Formula, Space group, System, Method, Remark, Result
trigonal Mo2 S5 Se3 Ti2, P3m1, sheared by +1.12% between the [11-20] and [1-100] axes, optB88-vdW, -, density of states within about 0.4 eV of the Fermi energy 0.289 states/eV per atom
rhombohedral Al1 Cu2 Y1, R-3m, -, PET-MAD-S 1.6 (machine-learned potential), -, Hill shear modulus 43.83 GPa; modulus of elasticity (Hill average) 110.7 GPa; c11 173.6 GPa; c12 54.35 GPa; c13 54.70 GPa; c33 78.42 GPa
orthorhombic Cu2 Ge1 S2 Se1, Imm2, "biaxial ε∥ = +0.5%, (001) plane", r²SCAN, without LO-TO splitting, maximum zone-center phonon frequency (no LO-TO splitting) 382 cm^-1
monoclinic Ag1 Ca1 O2, C2/m, -, HSE06, -, calculated bandgap energy 1.26 eV
CoNi3Si8, Pm-3m, -, BEEF-vdW, -, density of states within about 0.4 eV of the Fermi energy 0.194 states/eV per atom
cubic dicobalt silicide (Co2Si), Fm-3m, "biaxial ε∥ = -1%, (001) plane", LDA, -, density of states within about 0.2 eV of the Fermi energy 1.463 states/eV per atom; average vF 2.985 10⁵ m/s; degree of spin polarisation around EF -20.94 %; largest on-site spin moment 0.168 μ_B; total energy per atom referenced to zero strain 2.258 meV per atom; average in-plane stress (σxx + σyy)/2 (tensile > 0) -3.130 GPa
WRu3Co2, P-6m2, -, r2SCAN+rVV10, -, formation energy 0.22 eV per atom
cubic Be3 Hg1 Te4, P-43m, "(110) plane strained biaxially by +3%, remaining dimensions unchanged", LDA, without LO-TO splitting, maximum zone-center phonon frequency (no LO-TO splitting) 457 cm^-1
PbSi5C6, C222, -, r2SCAN+rVV10, -, effective mass of electrons 0.36 m₀
rhombohedral Al1 Cu3, R-3m, -, optB88-vdW, -, calculated bandgap energy 0.00 eV
tetragonal Au2 Sc3 Zn1, P4/mmm, -, LDA, -, density of states within about 0.2 eV of the Fermi energy 0.773 states/eV per atom
trigonal P1 S2 Y3, P-3m1, -, LDA, -, calculated bandgap energy 0.00 eV